Computed values

With transition-state theory on rev-vdW-DF2//r2SCAN+rVV10, we obtain for the reaction [C3H7O]* + Ru(EtCp)2 → EtCp* + [C3H7O]Ru(EtCp) (Ru(EtCp)2 = bis(ethylcyclopentadienyl)ruthenium) at a full inhibitor layer of isopropanol (bound by iPrOH → C3H7O* + ½ H2; 5.0 per nm²), less one molecule per cell, on pristine TiN(100) (surface cell area 1.78 nm², p = 10 Pa) (remark: not checked against measurements; from a constrained structure, not a true saddle; the final products' energy is unknown; with estimated vibrations) a lg(r_net / s⁻¹) per site, competing pathways excluded, T = 150 °C of -65.1, a lg(r_net / s⁻¹) per site, competing pathways excluded, T = 250 °C of -52.8 and a lg(r_net / s⁻¹) per site, competing pathways excluded, T = 350 °C of -44.5.
Calculations on the reaction O-[C3H9Si]* + Mo(NtBu)2(NMe2)2 → O-Mo(NtBu)2(NMe2)* + [C3H9Si]NMe2 (Mo(NtBu)2(NMe2)2 = bis(tert-butylimido)bis(dimethylamido)molybdenum) at a full inhibitor layer of (dimethylamino)trimethylsilane (bound by SiMe3(NMe2) + H* → SiC3H9* + C2H7N; 2.8 per nm²) on amorphous SiO2 with 4.1 OH/nm² (surface cell area 1.45 nm², p = 10 Pa) with transition-state theory on rev-vdW-DF2//r2SCAN+rVV10 (remark: not checked against measurements; from a constrained structure, not a true saddle; one patch of a glass that a learned potential made; the slab has a lower form; with estimated vibrations) yield a lg(r_net / s⁻¹) per site, competing pathways excluded, T = 150 °C of -32.7, a lg(r_net / s⁻¹) per site, competing pathways excluded, T = 250 °C of -28.0 and a lg(r_net / s⁻¹) per site, competing pathways excluded, T = 350 °C of -24.8.
Calculations on the reaction NH2* + iPrOH → OiPr* + NH3 (iPrOH = isopropanol) on a-Si3N4 with 4.3 NH2/nm² and 4.3 NH/nm² (surface cell area 1.16 nm², p = 10 Pa) with transition-state theory on r2SCAN+rVV10 (remark: this method missed its lab check on sticking probabilities; its edge-sharing tetrahedra may be unusually reactive; one patch of a glass that a learned potential made; the slab has a lower form; with estimated vibrations) yield a lg(r_net / s⁻¹) per site, competing pathways excluded, T = 150 °C of -9.3, a lg(r_net / s⁻¹) per site, competing pathways excluded, T = 250 °C of -7.7, a lg(r_net / s⁻¹) per site, competing pathways excluded, T = 350 °C of -6.6 and a lg(r_net / s⁻¹) per site, competing pathways excluded, T = 450 °C of -5.8.
Calculations on the reaction SiMe3(NMe2) → SiMe3* + NMe2* (SiMe3(NMe2) = (dimethylamino)trimethylsilane) on Mo(110)-(2×1)-O (0.5 ML, threefold hollow sites) (surface cell area 1.12 nm², p = 10 Pa) with transition-state theory on rev-vdW-DF2//r2SCAN+rVV10 (remark: this method missed its lab check on sticking probabilities; the product can fall back, so it assumes a further step that takes 1 s) yield a lg(r_net / s⁻¹) per site, competing pathways excluded, T = 150 °C of -2.3, a lg(r_net / s⁻¹) per site, competing pathways excluded, T = 250 °C of -2.6, a lg(r_net / s⁻¹) per site, competing pathways excluded, T = 350 °C of -4.1 and a lg(r_net / s⁻¹) per site, competing pathways excluded, T = 450 °C of -5.6.
Calculations on the reaction O-H* + Hf(NMe2)4 → O-Hf(NMe2)3* + HNMe2 (Hf(NMe2)4 = tetrakis(dimethylamido)hafnium) at a full inhibitor layer of butylphosphonic acid (bound by BuPO3H2 + OH* → PC4H10O3* + H2O; 3.4 per nm²) on amorphous TiO2 with 4.1 OH per nm² (1.46 nm² cell, gas at 10 Pa) with transition-state theory on r2SCAN+rVV10 (remark: not checked against measurements; from a constrained structure, not a true saddle; one patch of a glass that a learned potential made; the final products' energy is unknown; with estimated vibrations) yield a lg(r_net / s⁻¹) per site, competing pathways excluded, T = 150 °C of -67.0, a lg(r_net / s⁻¹) per site, competing pathways excluded, T = 250 °C of -55.4 and a lg(r_net / s⁻¹) per site, competing pathways excluded, T = 350 °C of -47.4.
Calculations on the reaction Si3H8 → SiH(SiH3)2* + H* on amorphous Al2O3 with 7.2 OH per nm² (1.11 nm² cell, gas at 10 Pa) with transition-state theory on rev-vdW-DF2//r2SCAN+rVV10 (remark: this method missed its lab check on sticking probabilities; a higher saddle may lie on the way; a product has no bond to the surface, and might desorb; includes a surface proton's move; one patch of a glass that a learned potential made; the product can fall back, so it assumes a further step that takes 1 s; the slab has a lower form; with estimated vibrations) yield a lg(r_net / s⁻¹) per site, competing pathways excluded, T = 150 °C of -13.2, a lg(r_net / s⁻¹) per site, competing pathways excluded, T = 250 °C of -13.5, a lg(r_net / s⁻¹) per site, competing pathways excluded, T = 350 °C of -13.7 and a lg(r_net / s⁻¹) per site, competing pathways excluded, T = 450 °C of -13.9.
With transition-state theory on rev-vdW-DF2//r2SCAN+rVV10, we obtain for the reaction GeH4 → GeH3* + H* on clean Si(100)-p(2×2) with buckled dimers (surface cell area 1.18 nm², p = 10 Pa) (remark: this method missed its lab check on sticking probabilities; a lower path may exist) a lg(r_net / s⁻¹) per site, competing pathways excluded, T = 150 °C of 1.9, a lg(r_net / s⁻¹) per site, competing pathways excluded, T = 250 °C of 1.8, a lg(r_net / s⁻¹) per site, competing pathways excluded, T = 350 °C of 1.8 and a lg(r_net / s⁻¹) per site, competing pathways excluded, T = 450 °C of 1.8.
Calculations on the reaction Hf(NMe2)4 → C8H23HfN4* + H* (by C-H scission; Hf(NMe2)4 = tetrakis(dimethylamido)hafnium) at a full inhibitor layer of HCOOH (bound by HCOOH → CHO2* + ½ H2; 6.7 per nm²) on bare Cu(111) (1.48 nm² cell, gas at 10 Pa) with transition-state theory on rev-vdW-DF2//r2SCAN+rVV10 (remark: not checked against measurements; an unconfirmed saddle; assumes that the H is carried off; the inhibitors move aside, over an unknown barrier; with estimated vibrations) yield a lg(r_net / s⁻¹) per site, competing pathways excluded, T = 150 °C of -3.3, a lg(r_net / s⁻¹) per site, competing pathways excluded, T = 250 °C of -3.7 and a lg(r_net / s⁻¹) per site, competing pathways excluded, T = 350 °C of -3.9.
With transition-state theory on r2SCAN+rVV10, we obtain for the reaction HfCp(NMe2)3 → Hf(C5H5)(NMe2)2* + NMe2* (HfCp(NMe2)3 = (cyclopentadienyl)tris(dimethylamido)hafnium) at a full inhibitor layer of CF3COOH (bound by CF3COOH → C2O2F3* + ½ H2; 6.3 per nm²), less one molecule per cell, on Ru (0001), bare (surface cell area 1.57 nm², p = 10 Pa) (remark: not checked against measurements; an unconfirmed saddle; the adsorbed precursor is ionized, so this holds only at about one per cell; the inhibitors move aside, over an unknown barrier; the product can fall back, so it assumes a further step that takes 1 s; with estimated vibrations) a lg(r_net / s⁻¹) per site, competing pathways excluded, T = 150 °C of -27.3, a lg(r_net / s⁻¹) per site, competing pathways excluded, T = 250 °C of -26.0 and a lg(r_net / s⁻¹) per site, competing pathways excluded, T = 350 °C of -25.1.
With transition-state theory on rev-vdW-DF2//r2SCAN+rVV10, we obtain for the reaction N-H* + Ru(EtCp)(NC4H4) → N-Ru(EtCp)* + pyrrole (Ru(EtCp)(NC4H4) = (ethylcyclopentadienyl)(pyrrolyl)ruthenium) on AlN(0001), with NH2 on three in four of the top Al atoms and NH3 on the rest (1.00 nm² cell, gas at 10 Pa) (remark: this method missed its lab check on sticking probabilities; a higher saddle may lie on the way; other bonds change too; the polar slab has an unscreened field) a lg(r_net / s⁻¹) per site, competing pathways excluded, T = 150 °C of -18.3, a lg(r_net / s⁻¹) per site, competing pathways excluded, T = 250 °C of -14.9, a lg(r_net / s⁻¹) per site, competing pathways excluded, T = 350 °C of -12.5 and a lg(r_net / s⁻¹) per site, competing pathways excluded, T = 450 °C of -10.8.
Calculations on the reaction [S]* + Mo(NtBu)2(NMe2)2 → NMe2* + [S]Mo(NtBu)2(NMe2)* (Mo(NtBu)2(NMe2)2 = bis(tert-butylimido)bis(dimethylamido)molybdenum) at a full inhibitor layer of butanethiol (bound by BuSH → C4H9* + S* + ½ H2; 2.7 per nm²) on W (110), bare (surface cell area 1.48 nm², p = 10 Pa) with transition-state theory on optB88-vdW//r2SCAN+rVV10 (remark: not checked against measurements; an unconfirmed saddle; the product can fall back, so it assumes a further step that takes 1 s; the separated products may be too high; with estimated vibrations) yield a lg(r_net / s⁻¹) per site, competing pathways excluded, T = 150 °C of -20.0, a lg(r_net / s⁻¹) per site, competing pathways excluded, T = 250 °C of -20.0 and a lg(r_net / s⁻¹) per site, competing pathways excluded, T = 350 °C of -19.9.